DFT results

rutile GeO2 (P42/mnm) with Si on 6.25% of the Ge sites (2.2×10²¹ cm⁻³), periodic array of neutral dopants, at the undoped r2SCAN lattice, no spin-orbit coupling | HSE06 on r2SCAN geometries (remark: this method missed its lab check) | theoretical doping-induced band gap change between the host-like band edges: -0.001 eV